Calculated properties

crystal	symmetry	theory	Rh atomic magnetic moment μ(Rh) [μ_B]
La$_{2}$ZnRhO$_{6}$	R-3	DFT (r2SCAN)	0.52